Computed values

We ran r²SCAN on orthorhombic Y3Sc2Ag3 in Immm, orthorhombic (remark: metallic, and in good metals electrons carry most of the heat) and found that its B/G is 2.15, its longitudinal wave velocity is 4.28 km/s, its transverse sound velocity is 2.30 km/s, its v_m is 2.56 km/s, its Debye temp. is 264 K and its minimum phonon thermal conductivity is 0.59 W/mK. We ran r²SCAN+rVV10 on monoclinic C4H8CdO6 in P2_1/c, monoclinic and found that its mean Cd Bader volume is 15.0 Å³, its mean H Bader volume is 4.0 Å³, its mean C Bader volume is 6.7 Å³ and its mean O Bader volume is 17.0 Å³.